Simulation summary

[the study of a defect in HSE06 (on r2SCAN's structures)] Na4AlZrSi2O8(PO4) [Cc], Ca substitutional on Na (Ca_Na): HSE06 donor transition level of the dopant below the conduction-band minimum = 0.62 eV